DFT results

r²SCAN gives interstitial H in amorphous InGaZnO4 (charge +1, as a hydroxyl whose O is bonded to Ga at 1.88 Å, Zn at 2.09 Å, Zn at 2.25 Å, with the next O 2.33 Å from H) (remark: a learned potential made the glass; this method's wavenumbers just missed their lab check) an ω(O-H), harmonic stretch of 3608 cm-1, an O–H bond distance of 0.973 Å and a Bader charge of H of 0.60 e.